First-principles data

SrGe2P2 (space group R-3m, no. 166), uniaxial strain ∥ [0001]: -1.5% by r2SCAN+rVV10 → mean transverse strain 0.285 %
Ag2CdGeSe3Te (space group Cm, no. 8), uniaxial strain ∥ [100]: +1% by r2SCAN → volume 27.8 Å³ per atom
Ti5V2 (space group R-3m, no. 166) by PET-OMat-S (machine-learned potential) → volume 16.2 Å³ per atom
Hf2SnS4Se2 (space group P3m1, no. 156) by r2SCAN+D3(BJ) → volume 23.5 Å³ per atom
Cr13CoIr2 (space group P4/mmm), on the lattice of Fe13CoIr2 by r2SCAN (remark: doubtful) → bulk modulus 193 GPa
Zn3SeTe2 (space group I-4m2, no. 119) by LDA → elastic constant C33 83.08 GPa, elastic constant C44 33.89 GPa, Poisson's ratio (Hill average) 0.331, longitudinal speed of sound in a polycrystal 4.102 km/s, transverse speed of sound in a polycrystal 2.062 km/s, elastic Debye temperature 235.0 K
ScZr5 (space group Cm) by PBEsol → bulk modulus 92 GPa
W3Al (space group P4/mmm, no. 123), in the Nb3Al lattice by r2SCAN → mean distance to the nearest neighbour 2.835 Å, mean distance from the W site to its 14 nearest neighbours 3.022 Å